Computed values

Calculations on Sr$_2$Ag$_3$ in Immm (at the lattice parameters of Sr$_2$Pd$_3$) with DFT-PBEsol yield a λ$_e$-ph of 0.251 and a conduction-electron mean free path at 300 K of 10.34 nm.
With r2SCAN+rVV10, we obtain for KCoO2 in P4/nmm (remark: not the ground state) a highest spin moment of any atom of 2.800 μ_B.
With MS1, we obtain for Y$_2$Rh$_6$BC in Fm-3m an electronic DOS in a window of about ±0.2 eV centered on the Fermi energy of 0.574 states/eV per atom.
Calculations on SrMgAl4 in P6/mmm with PET-MAD-S 1.6 (machine-learned potential) yield a mean atomic volume of 22 Å³ per atom.
Calculations on Ti$_2$VWN$_2$ in P4mm with DFT (LDA) yield a mean atomic volume of 12 Å³ per atom.
With N12, we obtain for In3TiAl2Sb6 in Pmm2 a net magnetic moment μ of 0.1 μB per atom.
Calculations on MgSe in P4$_2$/mnm with PET-MAD-S 1.6+D3(BJ) (machine-learned potential) yield a mean atomic volume of 27 Å³ per atom.
With mTASK, we obtain for LiBa$_2$AgP$_2$ in P-6m2 a calculated energy gap of 1.5 eV.
With DFT-r2SCAN, we obtain for RbBa$_2$TaO$_5$ in Immm (remark: doubtful) a CBM effective mass of 1.31 m0.
With PET-MAD-S 1.6 (machine-learned potential), we obtain for MgRh$_2$ZnGa$_2$ in P-3m1 a bulk modulus of 124 GPa.
Calculations on Ni5CuAl4 in P4/mmm with DFT-r2SCAN yield a unit-cell parameter a of 2.872 angstrom, a c-axis length of 14.00 angstrom, a theoretical density of 6.685 g/cm³ and a mean nearest-neighbor separation of 2.459 angstrom.
With WC, we obtain for InGa$_2$BN$_4$ in Pm a calculated smallest valence-to-conduction band gap at the same k-point of 1.157 eV.
With optB86b-vdW, we obtain for Rb$_2$PtSe$_2$ in Immm a calculated energy gap of 0.9 eV.
Calculations on FrCs2I3Br6 in C2/m (on the lattice of FrCs2I3Cl6) with DFT-PBEsol (remark: without LO-TO splitting) yield a maximum zone-center phonon frequency (no LO-TO splitting) of 192 1/cm.
Calculations on Ag2LiInBr2Cl4 in P1 with r2SCAN+D4 yield a CBM effective mass of 0.44 m0.
Calculations on Li$_2$SnF$_6$ in P-31m with mBEEF (remark: doubtful: it includes the strain energy of another functional's geometry) yield a formation energy of -3.0 eV/atom.